When interstitial chlorine in amorphous indium gallium zinc oxide (In:Ga:Zn = 3:1:1) (charge -1, as a chloride ion, with Cl bonded to In at 2.60 Å, In at 2.76 Å, In at 2.80 Å, In at 2.91 Å) is calculated with DFT-r2SCAN (remark: a learned potential made the glass), the highest harmonic wavenumber of the defect's atoms, with the host held is 267 cm-1 and the Bader charge of that Cl is -0.69 e. When the gas-phase reaction [Mg(vinyl)2]2 → 2 Mg(vinyl)2 is calculated with ωB97M(2)//PBE0-D3(BJ) (remark: not checked against measurements), the dissociation enthalpy at 298 K is 137.4 kJ/mol. We ran RPBE on C substituting for Cu in an off-center position in trigonal Al$_{3}$Cu$_{2}$ (space group P-3m1, trigonal) (remark: not checked against measurements; may depend on the cell's size) and found that its formation energy relative to that of C's most stable site (extreme Cu-rich limit, where a native defect costs no energy) is 0.00 eV, its formation energy relative to that of C's most stable site (extreme Al-rich limit, where a native defect costs no energy) is 0.00 eV and its formation energy relative to that of C's most stable site (chemical potentials midway between their two extremes) is 0.00 eV. When gaseous GeClBr2⁻ (singlet, anion of: dibromochlorogermyl radical) is calculated with ωB97X-D3(BJ), the zero-point energy is 0.069 eV. We ran HSE06 on r2SCAN geometries on a Ga atom (neighbours O at 1.80, 1.83 and 1.87 Å; nearest metal Zn at 2.75 Å; 1.88 Å from the defect) with the most spin in its sphere at an O vacancy (charge +1; the missing O was bonded to 1 In, 1 Ga and 2 Zn; nearest metals Zn at 1.8 Å, Ga at 1.9 Å, In at 2.2 Å, Zn at 2.4 Å and In at 3.4 Å) in amorphous indium gallium zinc oxide with an atomic ratio of In:Ga:Zn = 1:1:2 (remark: a learned potential made the glass; it may ionize in a larger cell; this form is never the stable one in HSE06) and found that its net s spin on the atom (in its PAW sphere) is 0.051 electrons, its net p spin on the atom (in its PAW sphere) is 0.076 electrons and its net d spin on the atom (in its PAW sphere) is 0.015 electrons. We ran r2SCAN-D4//ωB97X-D3(BJ) on the gas-phase dissociative electron attachment e⁻ + GeCl3(OSiH3) → GeCl3 + SiH3O⁻ (remark: not checked against measurements) and found that its thermochemical threshold energy at 0 K is 0.96 eV. When tetragonal BiIn (space group P4/nmm, tetragonal) (r2SCAN-relaxed structure) is calculated with LAK (remark: without dispersion, so weakly bound layers or chains may lie too far apart), the product ρλ of resistivity and mean free path (constant mean free path, along a) is 34.8 ×10⁻¹⁶ Ω m², the product ρλ of resistivity and mean free path (constant mean free path, along c) is 49.9 ×10⁻¹⁶ Ω m² and the product ρλ of resistivity and mean free path (constant mean free path, from the conductivity's mean over directions) is 38.7 ×10⁻¹⁶ Ω m². We ran HSE06+rVV10 on r2SCAN+rVV10 geometries on one Hf atom on free-standing monolayer 1H-WS2 with two neighbouring empty S columns (remark: the same calculation in r2SCAN+rVV10 missed its lab check) and found that its binding energy (at its deepest site, against the free atom, positive if bound) is 6.86 eV, its energy relative to the free atom (at the transition state for passing through) is -3.45 eV, its energy relative to an adatom on the pristine sheet (at its deepest site) is -4.87 eV and its energy relative to an adatom on the pristine sheet (at the transition state for passing through) is -1.46 eV. We ran rev-vdW-DF2 on the BO adsorbate on the Ni/Si-terminated NiSi(111) facet and found that its shortest bond from adsorbate B to surface Si is 2.12 Å, its shortest bond from adsorbate B to surface Ni is 2.23 Å, its shortest bond from adsorbate O to surface Si is 1.71 Å and its B-O bond length within the adsorbate is 1.42 Å. We ran r2SCAN+rVV10 on ZrO$_{2}$ in the monoclinic P21/c structure, cation sublattice 12.5% occupied by V and 3.12% vacant to compensate the dopant charge (fully relaxed, single Zr$_{27}$V$_{4}$O$_{64}$ SQS) and found that its monoclinic angle is 97.9 degrees and its volume per cation site is 34.78 Å³. When an ordered monolayer of the thiol C12H26S (R-SH → RS* + H*, R = dodecyl, H* on a surface anion) on clean (001) surface of monoclinic WO$_{3}$ (coverage 3.69 molecules nm⁻², 2 per surface cell) is calculated with BEEF-vdW on rev-vdW-DF2 geometries (remark: not checked against measurements; protons moved, so the layer isn't quite the equation's product), the reaction energy per molecule (from the uncoated surface and the gas, negative if favourable) is -1.32 eV. When layered hexagonal GaN co-doped with 12.5 cat% Mg and 12.5 cat% Ti, held flat (fully relaxed, single Ga$_{36}$Mg$_{6}$Ti$_{6}$N$_{48}$ SQS) is calculated with r2SCAN+rVV10, the volume per cation site is 22.27 Å³ and the c/a ratio is 1.358. When a C atom (bonded to H and 2 C; one of 2 alike) of intact adsorbed aniline on adsorbate-free Ru (0001) facet (coverage 0.99 × 10¹⁴ cm⁻²) is calculated with r2SCAN ΔSCF on r2SCAN+rVV10 geometries (remark: its lab check passed, but had no case like this), the core-level C 1s binding energy (from the Fermi level, calibrated to one measured line) is 284.65 eV. We ran optB88-vdW//rev-vdW-DF2 on the decomposition of the BN adsorbate to B and N adatoms on mixed Al/Rh-terminated RhAl(110) (remark: the same calculation in rev-vdW-DF2 missed its lab check) and found that its activation barrier from the adsorbed reactant is 1.79 eV. We ran r2SCAN+rVV10 on wurtzite AlN with Be on 12.5% of the cation sites and Zr on 12.5% of the cation sites (stress-free, one quasi-random Al36Be6Zr6N48 cell) and found that its mean Born effective charge of N (perpendicular to c) is -2.66 e and its mean Born effective charge of N (along c) is -2.85 e. We ran DFT-PBEsol on the band of the antisymmetric C-H stretch of CH3 bonded to N (the lower in wavenumber of 2 such; 5 modes per cell) at the reacting site after the step O-H* + HfCp(NMe2)3 → O-Hf(C5H5)(NMe2)2* + HNMe2 on low-cristobalite SiO$_{2}$(101) (single-silanol coverage: 4.9 nm⁻²) (1.6 nm² surface cell) (remark: not checked against measurements; the product may have lower forms; rough, from few k-points) and found that its infrared intensity (per cell, summed over both in-plane directions) is 130 km/mol.